First-principles data

* gas-phase protolytic ligand exchange between Al(CH₃)₂Cl and CH₃CH(CH₃)OH forming Al(CH₃CH(CH₃)O)(CH₃)Cl and CH₄: ωB97M-V//ωB97X-D3(BJ) (remark: this method missed its lab check on activation energies) activation enthalpy at 298 K (from separated reactants, singlet path) -26.6 kJ/mol
* NiCl + GeH₃Cl abstraction channel of the gas-phase NiCl₂ + GeH₃ reaction: transition-state theory with Eckart tunneling on PW6B95-D3(BJ)//ωB97X-D3(BJ) (remark: not checked against measurements; in ωB97M-V at 300 °C it's limited by collisions, so only an upper bound; overstated, as the saddle lies below the reactants) log10 of the rate constant in cm³ molecule⁻¹ s⁻¹ (100 °C, high-pressure limit) -9.5, log10 of the rate constant in cm³ molecule⁻¹ s⁻¹ (200 °C, high-pressure limit) -9.4, log10 of the rate constant in cm³ molecule⁻¹ s⁻¹ (300 °C, high-pressure limit) -9.4, log10 of the rate constant in cm³ molecule⁻¹ s⁻¹ (400 °C, high-pressure limit) -9.4
* reaction of HfH(CH₃O)₃ with H₂ to form HfH₂(CH₃O)₂ and CH₃OH in the gas phase: ωB97X-D3(BJ) Hf-O distance (reacting bond in the first reactant) 1.92 Å, Hf-O Mayer bond order (reacting bond in the first reactant) 1.02, Hirshfeld charge on the Hf in the first reactant 0.79 e, H-H distance (reacting bond in the second reactant) 0.76 Å, H-H Mayer bond order (reacting bond in the second reactant) 1.00
* MgZn3Se4 (P-43m), Ti on Mg's site, an ordered alloy: DD-RSH-CAM distance from the Ti atom to its nearest neighbour, Se (charge +2) 2.40 Å, displacement of the Ti atom from the lattice site (charge +2) 0.02 Å, distance from the Ti atom to its nearest neighbour, Se (charge +1) 2.48 Å, displacement of the Ti atom from the lattice site (charge +1) 0.01 Å, distance from the Ti atom to its nearest neighbour, Se (charge 0) 2.58 Å, displacement of the Ti atom from the lattice site (charge 0) 0.00 Å
* GaN (P63mc) with In on 6.25% of the Ga sites (2.7×10²¹ cm⁻³), periodic array of neutral dopants, at the undoped r2SCAN lattice, no spin-orbit coupling: TASK on r²SCAN geometries (remark: not checked against measurements) dopant scattering potential for electrons (rms matrix element times cell volume, between states 0.61 Å⁻¹ apart and 1.21 eV from the band edge) 45 eV Å³
* hydroxylated rutile SnO₂(110) with terminal OH at 4.7 nm⁻² and bridging OH at 4.7 nm⁻², reaction O-H* + O-ZnEt* → (O)2Zn* + C2H6 (later ligand exchange; following O-H* + ZnEt2 → O-ZnEt* + C2H6; the grafted Zn is bonded to one O and one OH of the surface), cell cross-section 1.29 nm² parallel to the surface: transition-state theory on r²SCAN+rVV10 (remark: this method missed its lab check on barriers; sensitive to the slab's thickness) log10 of the rate constant of crossing the barrier in s⁻¹ (100 °C) 3.8, log10 of the rate constant of crossing the barrier in s⁻¹ (200 °C) 5.6, log10 of the rate constant of crossing the barrier in s⁻¹ (300 °C) 6.8, log10 of the rate constant of crossing the barrier in s⁻¹ (400 °C) 7.6
* surface-hydroxylated m-HfO₂(-111) (2.3 OH_t and 2.3 OH_br per nm²), surface Hf atom (bonded to 6 O, and to Cl of the adsorbate; 1.6 Å below the adsorbate-free surface's top heavy atom; one of 2 alike) beside intact adsorbed AlMeCl2, coverage = 0.76/nm2: HSE06 ΔSCF on r²SCAN+rVV10 geometries (remark: its lab check passed, but had no case like this; a bond of the surface opens; less sure for a transition metal in a compound) core-level Hf 4f7/2 binding-energy shift (relative to the substrate's own line) 0.18 eV
* Si(001)–SiO₂ interface, O atom (bonded to 2 Si at 1.59 to 1.66 Å with an angle of 152°; 3.5 Å from the defect's centre; 0.7 Å into the Si from the interface) at P on Si's site with added H (charge +2; 2.7 Å into the Si from the interface) in a stack: r²SCAN ΔSCF on HSE06 geometries (remark: atoms' shifts narrowly missed their lab check; one small model of the interface) core-level O 1s binding-energy shift (relative to the same atom without the defect) 1.31 eV
* amorphous oxide with a metal composition of In:Ga:Zn = 10:1:1, O atom (bonded to 3 In and 1 Zn; 3.90 Å from the defect) at an O vacancy holding two H (charge +2; as one H on metal and a hydroxyl; the missing O was bonded to 2 Ga and 1 Zn; nearest metals Ga at 1.8 Å, Zn at 1.9 Å, Ga at 2.8 Å, Ga at 3.2 Å and In at 3.5 Å): r2SCAN (remark: not checked against measurements; a learned potential made the glass; without the cell's charged background, about 0.2 eV higher per unit of positive charge; with the core hole its sign may differ) initial-state O 1s binding-energy shift (relative to its element's mean in the defect-free film) -0.40 eV, initial-state O 1s binding-energy shift (relative to the same atom without the defect) 0.06 eV
* sphalerite (zinc monosulfide), vacancy on the Zn sublattice, net spin moment: 1 μB for charge +1, 0 μB for charge 0: HSE06 + one-dimensional multiphonon theory (remark: from an extrapolated curve; near or past the s-wave limit, so it only shows fast capture; such values missed their lab check badly, and real capture can be far faster) direct multiphonon capture cross-section at 300 K (hole capture at charge 0) 4.4e-14 cm², direct multiphonon capture cross-section at 150 K (hole capture at charge 0) 5.2e-14 cm², direct multiphonon capture cross-section at 450 K (hole capture at charge 0) 3.7e-14 cm², direct multiphonon capture coefficient at 300 K (hole capture at charge 0) 5e-07 cm³/s, activation energy of the capture cross-section near 300 K (hole capture at charge 0) -0.01 eV
* one Cu adatom at the triangular-microfaceted B step of the Ni(111) surface: transition-state theory on r²SCAN+rVV10 with RPBE's prefactor (remark: this method missed its lab check on barriers) rate per path of descending the step by a hop (25 °C) 51 s⁻¹, rate per path of descending the step by a hop (100 °C) 6800 s⁻¹, rate per path of descending the step by a hop (250 °C) 1.8e+06 s⁻¹, rate per path of descending the step by a hop (400 °C) 3.9e+07 s⁻¹
* organosilicate glass (SiCOH) with one methyl group to three Si (modelled as Si30C10O55H30), reaction Si-O + CH3OH → Si-OCH3 + H-O of one molecule with one Si-O bond, at one 1.64 Å bond picked as typical, with the attacked Si bonded to 3 O and 1 C, and the leaving O to 2 Si at an angle of 132° to the bond: r²SCAN on r²SCAN+rVV10 geometries (remark: the same calculation in r2SCAN+rVV10 missed its lab check on reaction energies; the glass is a bond-switching model) reaction energy (from the free gas and the empty glass, negative if favourable) 0.51 eV
* reaction AlH3(N(CH3)3)* → AlH3* + N(CH3)3* on Al-terminated γ-TiAl(110) precovered with 8.8 CH3 per nm², 1.37 nm² of surface per periodic cell: rev-vdW-DF2 (remark: this method missed its lab check on clean surfaces' barriers; the surface itself rearranges; the layer rearranges into a lower form than its reference; it may split as it lands; counts from the reactant's rearranged layer; the search may have missed a lower arrangement of the layer; may include a further rebuilding of the surface; the layer is metastable; only an estimate, as no saddle converged) activation barrier from the adsorbed reactant 0.65 eV
* Mn substituting for Si at the coincidence interface of Si-terminated CoSi2(111) with Si-terminated 3C-SiC(111), most stable site, one solute atom per 1.10 nm², matched at 9:13 surface cells, rotated by 13.9°, SiC strained by 1.5% and 1.5%: r2SCAN (remark: an idealized interface, with no sites tried inside the SiC) shortest Mn-Co distance from the solute 2.40 Å, shortest Mn-Si distance from the solute 2.56 Å, Bader charge of the Mn solute 0.68 e, Hirshfeld magnetic moment of the Mn solute 3.16 μB, Voronoi volume of the Mn solute 13.6 Å³
* IGZO (ZnInGaO₄) (R3m), Be incorporated on the Ga sublattice, ordered model, q = -1, n_def = 1×10²⁰ cm⁻³, without phonon-carrier scattering: PBEsol (partly with r²SCAN force constants) + T-matrix and Boltzmann transport (remark: the same calculation in r2SCAN missed its lab check on dopants that give free carriers; the defect's scattering is probably a little low; the real, disordered material conducts heat much less well) lattice thermal conductivity at 300 K (along c) 15.0 W/(m K)
* Co(tmeda)Cl₂* + SiI₃* → Co(tmeda)Cl* + SiClI₃* over Si-terminated CoSi₂(111), tmeda: tetramethylethylenediamine: harmonic transition-state theory on rev-vdW-DF2 (remark: this method missed its lab check on barriers; close to its periodic image, so may depend on the cell's size; the path may rise further; the barrier may be far too high, as the path may not begin at the reactant's lowest pose; only an estimate, as no saddle converged) log10 of the forward rate constant in s⁻¹ (200 °C, per site at unit coverages) -6.4, log10 of the forward rate constant in s⁻¹ (300 °C, per site at unit coverages) -3.1, log10 of the forward rate constant in s⁻¹ (400 °C, per site at unit coverages) -0.7
* bare AlN(10-10) surface, surface N atom (bonded to Al, and to C of the adsorbate; 1.9 Å above the adsorbate-free surface's top heavy atom) beside reacted W(CO)6 (split into C6O5W (on Al and N) and O (on Al)), coverage = 1.08/nm2: r²SCAN ΔSCF on r²SCAN+rVV10 geometries (remark: its lab check passed, but had no case like this; other products may be lower) core-level N 1s binding energy (from the vacuum level of the adsorbate-free surface, calibrated to one measured line) 403.15 eV, core-level N 1s binding-energy shift (relative to the substrate's own line) 2.05 eV, initial-state part of the N 1s shift (relative to the substrate's own line) 1.81 eV, final-state (screening) part of the N 1s shift (relative to the substrate's own line) 0.24 eV
* amorphous In-Ga oxide (In:Ga = 2:1), O atom (of those within 4 Å) whose 1s level changes most at an O vacancy holding one H (charge -1; with two electrons trapped on metals): HSE06 ΔSCF on r²SCAN geometries (remark: not checked against measurements; a learned potential made the glass; without the cell's charged background, about 0.2 eV higher per unit of positive charge; most sites may ionize in a larger cell; some sites aren't minima in HSE06; some sites include a lasting rearrangement of the glass; most sites are probably less stable than at charge +1) core-level O 1s binding-energy shift (relative to its element's mean in the defect-free film, mean over 23 sites) -0.18 eV, core-level O 1s binding-energy shift (relative to its element's mean in the defect-free film, lowest of 23 sites) -1.28 eV, core-level O 1s binding-energy shift (relative to its element's mean in the defect-free film, highest of 23 sites) 0.53 eV, core-level O 1s binding-energy shift (relative to its element's mean in the defect-free film, mean over the 7 sites where it's bonded to 2 In and 1 Ga) -0.26 eV, core-level O 1s binding-energy shift (relative to its element's mean in the defect-free film, mean over the 3 sites where it's bonded to 2 In and 2 Ga) -0.01 eV, core-level O 1s binding-energy shift (relative to its element's mean in the defect-free film, mean over the 5 sites where it's bonded to 3 In and 1 Ga) -0.07 eV
* Ta₃N₅ in non-crystalline form, reaction Ta-N + NH3 → Ta-NH2 + H-N of one molecule with one Ta-N bond, typical-bond average, N = 3: r²SCAN on r²SCAN+rVV10 geometries (remark: the same calculation in r2SCAN+rVV10 missed its lab check on reaction energies; a learned potential made the glass; the search is unsure in glasses with a metal; at some sites the attacked bond doesn't fully break; at some sites the search may have missed a lower form) reaction energy (from the free gas and the empty glass, negative if favourable) 1.77 eV
* polar orthorhombic (Pca21) ZrO2 with Ce on 12.5% of the cation sites, (001) film at +2% biaxial strain, one quasi-random Zr28Ce4O64 cell, uniform polarization reversal through the tetragonal structure: LDA (remark: not checked against measurements) energy of the reversed state relative to the start, with the dopants left in place 2.2 meV per formula unit, spontaneous polarization (half the charge switched along c) 44.5 μC/cm²
* isolated W adatom at the A step of stepped Re(0001) (square microfacet): RPBE energy at the step's foot relative to the terrace -1.035 eV
* the gas-phase ligand exchange MnCp2 + AlH3 → MnHCp + AlH2Cp: collision-limit rate theory on ωB97M-V//ωB97X-D3(BJ) (remark: not checked against measurements; no saddle was found, and the real rate may be far lower; a ground state's spin is unsure) log10 of an upper bound on the reaction probability per collision (100 °C, high-pressure limit) -3.4, log10 of an upper bound on the reaction probability per collision (200 °C, high-pressure limit) -2.4, log10 of an upper bound on the reaction probability per collision (300 °C, high-pressure limit) -1.7, log10 of an upper bound on the reaction probability per collision (400 °C, high-pressure limit) -1.2
* amorphous Ga2O3, Ga atom (bonded to 5 O; 2.88 Å from the defect) at interstitial H (charge -1; as a hydroxyl; nearest metals Ga at 2.5 Å, Ga at 2.5 Å, Ga at 2.7 Å, Ga at 2.9 Å and Ga at 3.1 Å): r2SCAN (remark: such values missed their lab check; a learned potential made the glass; metals trap two of the electrons) quadrupole coupling C_Q of ⁷¹Ga -21.3 MHz, field-gradient asymmetry η 0.50
* an N dangling bond (backed by two Si) near the interface of Si3N4 on the polar faces of Al0.25Ga0.75N, 5.3 Å into the amorphous Si3N4 from interface 1, the metal face, (0001), of Al0.25Ga0.75N against Si3N4: TASK (remark: one site in one model; shallow levels aren't counted) stable charge with the Fermi level at the VBM of Al0.25Ga0.75N 1 e, stable charge with the Fermi level at the CBM of Al0.25Ga0.75N -1 e
* the gas-phase protolysis Hf(CH3O)4 + N2H4 → Hf(NH2NH)(CH3O)3 + CH3OH: r²SCAN-D4//ωB97X-D3(BJ) (remark: the same calculation in ωB97M-V missed its lab check on transition metals' reaction enthalpies) reaction enthalpy at 298 K 41.2 kJ/mol
* gaseous InMe(OMe)2, name: dimethoxo(methyl)indium: binary-encounter-Bethe (BEB) theory on G0W0 levels//ωB97X-D3(BJ) (remark: not checked against measurements) electron energy at the peak of the ionization cross section 81 eV
* interstitial O near the interface of Hf0.5Zr0.5O2/SiO2 on Si(001), 0.1 Å into the amorphous Hf0.5Zr0.5O2 from interface 2, the first interface of SiO2 with Hf0.5Zr0.5O2, bonded to 1 Si + 2 Zr at charge 0, bonded to 1 Si + 2 Zr at charge -2: HSE06 (remark: one site in one model; the defect moves or rebonds away from this site; its depth differs with its charge) net spin moment (charge state -2) 0.00 μB, length of the O atom's shortest bond, to Si (charge state -2) 1.632 Å, intrinsic atomic orbital (IAO) charge of the O atom (charge state -2) -0.88 e
* uncovered (111) face of In₂O₃ in its bixbyite form, O atom (bonded to C, and to 2 In of the surface) of intact adsorbed HCOOH, coverage = 0.56/nm2: r²SCAN ΔSCF on r²SCAN+rVV10 geometries (remark: not checked against measurements; at best metastable, as a reacted form is lower; a bond of the surface opens) core-level O 1s binding-energy shift (relative to O bonded to C in gaseous HCOOH) -3.06 eV, initial-state part of the O 1s shift (relative to O bonded to C in gaseous HCOOH) -0.23 eV, final-state (screening) part of the O 1s shift (relative to O bonded to C in gaseous HCOOH) -2.83 eV
* gaseous SiHClBr2, name: dibromochlorosilane: G0W0@ωB97X-D3(BJ)//ωB97X-D3(BJ) binding energy of occupied level 1 (counted from the highest, with levels of like energy grouped) 11.1 eV, binding energy of occupied level 2 (counted from the highest, with levels of like energy grouped) 11.4 eV, binding energy of occupied level 3 (counted from the highest, with levels of like energy grouped) 11.8 eV, binding energy of occupied level 4 (counted from the highest, with levels of like energy grouped) 12.5 eV, binding energy of occupied level 5 (counted from the highest, with levels of like energy grouped) 14.2 eV, binding energy of occupied level 6 (counted from the highest, with levels of like energy grouped) 14.7 eV
* the reaction MoO2(acac)2* → MoO(acac)2* + O* on Mo(110) precovered with 4.6 NH per nm², 1.75 nm² cell, acac: acetylacetonate: harmonic transition-state theory on optB88-vdW//rev-vdW-DF2 (remark: the same calculation in rev-vdW-DF2 missed its lab check on clean surfaces' barriers; the barrier may be too high, as the path starts above the reactants' lowest state; the layer rearranges into a higher form than its reference, and a lower one may exist; may be too fast, as any rise to the separated fragments isn't counted) log10 of the forward rate constant in s⁻¹ (200 °C) 7.6, log10 of the forward rate constant in s⁻¹ (300 °C) 8.6, log10 of the forward rate constant in s⁻¹ (400 °C) 9.3, log10 of the reaction probability per collision from the gas (300 °C, if the layer doesn't block it) 0.0
* ZrSiO₄ in non-crystalline form, one triplet O2 molecule, at one cell's bottleneck, in a ring of 3 Zr, 2 Si and 5 O atoms, centred 1.95 Å from the nearest atom of the undisturbed glass, closest contact O to O 2.35 Å: r²SCAN+rVV10 (remark: a learned potential made the glass; bonds of the glass change; the search can miss sites where the gas takes an electron or reacts) length of the hop over the barrier 4.3 Å, largest net move of an atom of the glass in the hop over the barrier 0.5 Å, barrier of that single hop from its shallower side (at coarser settings) 0.56 eV, barrier of that single hop from its deeper side (at coarser settings) 1.52 eV
* hydroxylated h-La₂O₃(0001) with 10.0 OH nm⁻², surface O atom (bonded to 3 La, and to Al of the adsorbate; 0.3 Å below the adsorbate-free surface's top heavy atom; one of 2 alike) beside the adsorbed product of the step O-H* + O-AlEt2* → (O)2AlEt* + C2H6 (earlier: AlEt3 monomer binds at O-H and loses Et as C2H6), coverage = 0.83/nm2: HSE06 ΔSCF on r²SCAN+rVV10 geometries (remark: its lab check passed, but had no case like this; one of several forms of this termination; the surface is metastable, as it has a lower form; the product may have lower forms; a little less sure, as it converged slowly) core-level O 1s binding energy (from the vacuum level of the adsorbate-free surface, calibrated to one measured line) 532.48 eV